Computed values

compound & case & method & remark & peak cross-section of the O K-edge absorption (1st of 3 peaks) [Mb] & peak cross-section of the O K-edge absorption (2nd of 3 peaks) [Mb] & peak cross-section of the O K-edge absorption (3rd of 3 peaks) [Mb] \\
\hline
amorphous InGaZnO$_4$ generated with a cooling rate of 270 K/ps & O atom (neighbours Ga at 1.89 Å (which has 4 O), Zn at 1.99 Å (4 O), Zn at 2.02 Å (4 O), Ga at 2.08 Å (5 O)), defect-free quenched configuration #8, spectral broadening 1 eV, measured ZnO peak used as the energy calibration standard & LAK with a full core hole on r²SCAN geometries & not checked against measurements; a learned potential made the glass & 1.22 & 0.72 & 0.61 \\